Computed values

Task: estimate the PBEsol+DMFT result for orthorhombic FeCo₃Ni₂Zn₂N₂ (Fmmm, #69).
Answer: long-time d-shell moment in the paramagnet (maximum over sites) 1.927 Bohr magnetons and largest instantaneous d-shell magnetic moment 2.353 Bohr magnetons